DFT results

HCOO on Rh(211) with 5.6 preadsorbed Cl atoms per nm², 1.07 nm² cell by RPBE//rev-vdW-DF2 (remark: the same calculation in rev-vdW-DF2 missed its lab check on clean surfaces) -> formation energy (gas-phase references: H₂O, CH₄, H₂) 2.83 eV, adsorption energy difference from the bare surface (positive if weaker) 1.40 eV
interstitial O near the a-SiO₂/a-InGaZnO₄ interface (model 2), 4.0 Å into the amorphous InGaZnO4 from interface 2, bonded to 2 In + 1 Zn at charge +2, bonded to 2 In + 1 Zn at charge -2, Fermi level at the VBM of amorphous InGaZnO4, against O2 molecules by HISS (remark: one site in one model; the defect moves or rebonds away from this site; not converged with the cell's size; its depth differs with its charge; not checked against measurements) -> formation energy of the defect with charge q = -1 3.23 eV
O interstitial in amorphous Ga-Zn-O (Ga:Zn = 5:1), at a site where it rests at charge 0 as a peroxide ion, with O bonded to Ga at 1.89 Å, and O bonded to Ga at 1.93 Å, Ga at 1.96 Å, Fermi level at the conduction band minimum, against ½O2 by HISS (remark: a learned potential made the glass; not checked against measurements, and a related check on crystals missed; a single hole may be bound too weakly; one site in one model; a lower form of another sort isn't counted) -> formation energy at charge -1 -0.17 eV
Cl interstitial in amorphous In-Ga-O (In:Ga = 1:5), at a site where it rests at charge -1 as a chloride ion, with Cl bonded to In at 2.57 Å, In at 2.94 Å, Fermi level at the conduction band minimum, against ½Cl2 by r²SCAN (remark: a learned potential made the glass; not checked against measurements; one site in one model; includes a lasting rearrangement of the glass) -> formation energy at charge -1 -1.16 eV
V_P near the interface of HfO₂ with the In-terminated (001) face of InP, 2.0 Å into the InP from interface 2, the lower cation-terminated (001) face of InP against HfO2, at a site bonded to 4 In, Fermi level at the VBM of InP, against black P by HSE06 (remark: one site in one model; includes a wider rearrangement of the stack; not checked against measurements) -> formation energy of the defect with charge q = 0 2.71 eV, formation energy of the defect with charge q = -1 3.90 eV
AlF₂ adsorbed on the Al/Ru-terminated RuAl(110) surface by RPBE//rev-vdW-DF2 (remark: the same calculation in rev-vdW-DF2 missed its lab check) -> ΔEf (vs. Al(s), HF(g), H₂(g)) -3.47 eV
CH₂C(CH₂)NH adsorbed on the Hf/N-terminated HfN(100) surface by optB88-vdW//rev-vdW-DF2 (remark: the same calculation in rev-vdW-DF2 missed its lab check) -> formation energy (gas-phase references: CH₄, NH₃, H₂) 1.27 eV
SiH₃ adsorbed on the I-precovered Si-terminated C54-TiSi₂(111) surface (5.9 I/nm²), 1.36 nm² cell by optB88-vdW//rev-vdW-DF2 (remark: the same calculation in rev-vdW-DF2 missed its lab check on clean surfaces; the surface itself rearranges; the layer has a lower arrangement that the search missed) -> formation energy with SiH₄(g) and H₂(g) as reference states -0.25 eV, adsorption energy difference from the bare surface (positive if weaker) 0.09 eV
AlH(CH₃) adsorbate on gamma-TiAl(110) (Al termination) precovered with Br at 7.3 nm⁻², 1.37 nm² cell by r2SCAN+rVV10//rev-vdW-DF2 (remark: the same calculation in rev-vdW-DF2 missed its lab check on clean surfaces; the surface itself rearranges; the layer rearranges into a lower form than its reference; an adsorbed state may be short-lived; the layer has a lower arrangement that the search missed; may include a further rebuilding of the surface; the slab's lower magnetic state isn't used) -> formation energy referenced to solid aluminum and CH₄ gas -0.31 eV, adsorption energy difference from the bare surface (positive if weaker) 0.07 eV
CH₂ on Ru(0001) with 2.0 preadsorbed CH₂CHCHCH₂ per nm², 1.02 nm² cell by optB88-vdW//rev-vdW-DF2 (remark: the same calculation in rev-vdW-DF2 missed its lab check on clean surfaces) -> formation energy with CH₄(g) and H₂(g) as reference states 0.60 eV, adsorption energy difference from the bare surface (positive if weaker) 0.10 eV
SiHI2 adsorbed on Si-terminated CoSi2(111) precovered with 0.7 iPr-dad per nm², 1.49 nm² cell, iPr-dad: 1,4-diisopropyl-1,4-diazabutadiene by optB88-vdW//rev-vdW-DF2 (remark: the same calculation in rev-vdW-DF2 missed its lab check on clean surfaces) -> formation energy (gas-phase references: HI, SiH₄, H₂) -3.01 eV
cubic Ni₃Si in Pm-3m, No. 221, neutral Ni vacancy defect (Vac_{Ni}) by r²SCAN (remark: not checked against measurements) -> formation energy referenced to bulk Ni 1.57 eV
silicon vacancy (V_Si) in the vicinity of the Si(001)-Al₂O₃ interface, 0.2 Å into the Si from interface 1, the upper (001) face of Si against Al2O3, at a site bonded to 2 O + 2 Si, Fermi level at the VBM of Si, against Si by HISS (remark: one site in one model; includes a wider rearrangement of the stack; not converged with the cell's size; not checked against measurements) -> formation energy of the defect with charge q = -1 3.19 eV
AlH(CH3) adsorbed on Al-terminated θ-CuAl2(001) precovered with 3.8 (Cp) per nm², 1.83 nm² cell by rev-vdW-DF2 (remark: this method missed its lab check on clean surfaces; the surface itself rearranges; an adsorbed state may be short-lived; the search may have missed a lower arrangement of the layer) -> formation energy referenced to solid aluminum and CH₄ gas 1.13 eV
Si_Hf near the o-Hf₀.₅Zr₀.₅O₂(100)/a-SiO₂ interface, 0.1 Å into the amorphous SiO2 from interface 1, at a site bonded to 6 O, Fermi level at the VBM of orthorhombic Hf0.5Zr0.5O2, against Si and hcp Hf by HISS (remark: one site in one model; includes a wider rearrangement of the stack; not converged with the cell's size; a hybrid's energy for a metal is a doubtful reference; not checked against measurements) -> formation energy of the defect with charge q = 0 2.67 eV, formation energy of the defect with charge q = -1 8.87 eV, formation energy of the defect with charge q = -2 14.40 eV
interstitial H in amorphous In-Si oxide (In:Si = 14:1), mean over sites, Fermi level at the conduction band minimum, against ½H2 by HSE06 (relaxed in HSE06) (remark: a learned potential made the glass; not checked against measurements; some of its traps are shallow in r2SCAN, and may ionise in a larger cell) -> formation energy at charge -1 1.13 eV